According to r²SCAN with semicore states, an O atom (bonded to 2 Ga and 2 Zn at 1.85 to 2.38 Å) in amorphous oxide of Ga and Zn in the atomic ratio 5:1 (no defects, quench #2) (remark: such values missed their lab check; a learned potential made the glass) has a quadrupole coupling C_Q of ¹⁷O of -4.62 MHz. According to r²SCAN with semicore states, an O atom (bonded to 1 In and 2 Ga at 1.84 to 2.09 Å) in melt-quenched amorphous InGaZnO4 (quench rate 270 K/ps) (no defects, quench #5) (remark: such values missed their lab check; a learned potential made the glass) has a quadrupole coupling C_Q of ¹⁷O of 5.47 MHz. At the LAK on r²SCAN geometries level, an O atom (bonded to 1 In, 1 Ga and 1 Zn; 3.19 Å from the defect) at an O vacancy holding one H (charge +1; as H on metal; the missing O was bonded to 2 In and 1 Zn; nearest metals In at 2.0 Å, Zn at 2.1 Å, In at 2.1 Å, Ga at 3.5 Å and In at 3.5 Å) in amorphous mixed oxide of indium, gallium and zinc in the atomic proportions 4:2:3 (remark: such values missed their lab check; a learned potential made the glass) shows a quadrupole coupling C_Q of ¹⁷O of 3.89 MHz. According to DFT-r2SCAN, an O atom (bonded to 2 In and 2 Ga; 3.01 Å from the defect) at an O vacancy holding one H (charge -1; as H on metal; the missing O was bonded to 1 In and 2 Ga; nearest metals Ga at 1.9 Å, Ga at 2.0 Å, In at 2.2 Å, In at 3.1 Å and Ga at 3.2 Å) in amorphous oxide of In and Ga in the atomic ratio 1:1 (remark: such values missed their lab check; a learned potential made the glass; it may ionize in a larger cell; metals trap two of the electrons, and in HSE06 such forms are almost never as stable as charge +1) has a quadrupole coupling C_Q of ¹⁷O of 3.22 MHz and a field-gradient asymmetry η of 0.09.